{"formula": "Ba2Zn4In3Ge", "sg": "P-4m2, tetragonal", "xc": "r2SCAN", "color coordinate L*": 78, "redness (a*)": 3, "colour coordinate b*": 0.00, "CIELAB chroma C*": 3}
{"formula": "MgFeRhPt", "sg": "F-43m, cubic", "xc": "r2SCAN", "λ_dip (reflectance) [nm]": 510, "R_min at the reflectivity dip [%]": 52}
{"formula": "YMgRh", "sg": "Pnma, orthorhombic", "xc": "r2SCAN", "interband ε2 at 0.5 eV": 47, "interband ε2 at 0.75 eV": 36, "interband ε2 at 1 eV": 38, "interband ε2 at 1.25 eV": 32, "interband ε2 at 1.5 eV": 25, "interband ε2 at 2 eV": 20}
{"formula": "Ca4TiSn3Si4O20", "sg": "P-1, triclinic", "xc": "r2SCAN", "elastic modulus c45 [GPa]": -3.4, "elastic modulus c46 [GPa]": -9.9, "elastic modulus c56 [GPa]": 16.5}